DFT results

Crystal & Symmetry & System & Theory & Remark & Result \\
\hline
rhombohedral Hf$_{2}$MnCo$_{3}$ & R$\bar{3}$m, #166 & - & DFT (r2SCAN) & doubtful & shear modulus (Hill average) 77.83 GPa; Young's modulus (Hill average) 201.2 GPa; elastic constant C11 291.4 GPa; elastic constant C12 109.2 GPa; elastic constant C13 95.74 GPa; elastic constant C33 270.4 GPa \\
tetragonal MnCoP & P4/nmm, #129 & - & MACE-MPA-0 (machine-learned potential) & - & shear modulus (Hill average) 82.16 GPa; Young's modulus (Hill average) 205.7 GPa; elastic constant C11 213.1 GPa; elastic constant C12 69.15 GPa; elastic constant C13 104.6 GPa; elastic constant C33 286.7 GPa \\
ordered SnS0.25Se0.25Te0.5 & C2/m, #12 & - & SevenNet-0 (machine-learned potential) & - & shear modulus (Hill average) 19.27 GPa; Young's modulus (Hill average) 49.64 GPa; Poisson's ratio (Hill average) 0.288; longitudinal speed of sound in a polycrystal 3.302 km/s; transverse speed of sound in a polycrystal 1.801 km/s; elastic Debye temperature 193.8 K \\
orthorhombic Mo$_{5}$V$_{3}$ & Cmmm, #65 & - & MACE-MPA-0 (machine-learned potential) & - & shear modulus (Hill average) 82.68 GPa; Young's modulus (Hill average) 226.0 GPa; Poisson's ratio (Hill average) 0.367; longitudinal speed of sound in a polycrystal 6.673 km/s; transverse speed of sound in a polycrystal 3.061 km/s; elastic Debye temperature 417.5 K \\
rhombohedral ZnInAsSe & R3m, #160 & - & DFT-PBEsol & - & shear modulus (Hill average) 26.07 GPa; Young's modulus (Hill average) 67.96 GPa; elastic constant C11 97.54 GPa; elastic constant C12 40.10 GPa; elastic constant C13 34.12 GPa; elastic constant C33 106.6 GPa \\
tetragonal ZrCu$_{6}$Al & P4/mmm, #123 & - & MACE-MPA-0 (machine-learned potential) & - & shear modulus (Hill average) 32.88 GPa; Young's modulus (Hill average) 90.96 GPa; elastic constant C11 181.4 GPa; elastic constant C12 80.46 GPa; elastic constant C13 126.6 GPa; elastic constant C33 140.8 GPa \\
trigonal Ga$_{2}$Al$_{4}$AsBi$_{5}$ & P3m1, #156 & in the Ga$_{2}$Al$_{4}$AsSb$_{5}$ lattice & DFT-PBEsol & - & shear modulus (Hill average) 22.54 GPa; Young's modulus (Hill average) 60.54 GPa; elastic constant C11 98.66 GPa; elastic constant C12 51.99 GPa; elastic constant C13 42.60 GPa; elastic constant C33 106.0 GPa \\
orthorhombic Ni$_{6}$In$_{2}$SnSb & Pmm2, #25 & - & PET-OMat-S (machine-learned potential) & - & shear modulus (Hill average) 47.76 GPa; Young's modulus (Hill average) 126.9 GPa; Poisson's ratio (Hill average) 0.329; longitudinal speed of sound in a polycrystal 4.657 km/s; transverse speed of sound in a polycrystal 2.353 km/s; elastic Debye temperature 312.8 K \\
trigonal Co$_{2}$Al$_{2}$Sn & P$\bar{3}$m1, #164 & - & PET-OMat-S (machine-learned potential) & - & shear modulus (Hill average) 66.06 GPa; Young's modulus (Hill average) 169.6 GPa; elastic constant C11 222.8 GPa; elastic constant C12 99.41 GPa; elastic constant C13 71.25 GPa; elastic constant C33 244.5 GPa \\
tetragonal Zn$_{2}$GeO$_{4}$ & I$\bar{4}$2d, #122 & - & rigid-ion Morse (force field) & - & shear modulus (Hill average) 39.83 GPa; Young's modulus (Hill average) 108.4 GPa; elastic constant C11 150.2 GPa; elastic constant C12 101.2 GPa; elastic constant C13 128.0 GPa; elastic constant C33 186.1 GPa \\
tetragonal Sc$_{4}$Li$_{3}$Zn & P4/mmm, #123 & - & MACE-MPA-0 (machine-learned potential) & - & shear modulus (Hill average) 22.03 GPa; Young's modulus (Hill average) 55.61 GPa; elastic constant C11 57.70 GPa; elastic constant C12 32.20 GPa; elastic constant C13 29.74 GPa; elastic constant C33 53.10 GPa \\
tetragonal Ta$_{5}$Mn$_{4}$Ir & P4/mmm, #123 & - & MACE-MPA-0 (machine-learned potential) & - & shear modulus (Hill average) 77.80 GPa; Young's modulus (Hill average) 209.6 GPa; elastic constant C11 377.6 GPa; elastic constant C12 155.9 GPa; elastic constant C13 199.2 GPa; elastic constant C33 234.4 GPa \\
tetragonal Ni$_{6}$CuAgIn$_{4}$ & I4/mmm, #139 & - & PET-OMat-S (machine-learned potential) & - & shear modulus (Hill average) 23.19 GPa; Young's modulus (Hill average) 65.55 GPa; elastic constant C11 204.8 GPa; elastic constant C12 57.49 GPa; elastic constant C13 109.2 GPa; elastic constant C33 174.6 GPa \\
SnGeTe2 & P4/mmm & - & SevenNet-l3i5 (machine-learned potential) & - & shear modulus (Hill average) 27.75 GPa; Young's modulus (Hill average) 69.25 GPa; elastic constant C11 80.96 GPa; elastic constant C12 50.31 GPa; elastic constant C13 3.94 GPa; elastic constant C33 133.8 GPa \\
cubic V$_{4}$RhPt & F$\bar{4}$3m, #216 & - & PET-OMat-S (machine-learned potential) & - & shear modulus (Hill average) 93.11 GPa; Young's modulus (Hill average) 240.1 GPa; elastic constant C11 284.0 GPa; elastic constant C12 143.3 GPa; elastic constant C44 112.3 GPa; Poisson's ratio (Hill average) 0.290 \\
orthorhombic SnGeO$_{4}$ & Cmmm, #65 & - & DFT (r2SCAN) & - & shear modulus (Hill average) 118.9 GPa; Young's modulus (Hill average) 304.2 GPa; Poisson's ratio (Hill average) 0.280; longitudinal speed of sound in a polycrystal 7.677 km/s; transverse speed of sound in a polycrystal 4.246 km/s \\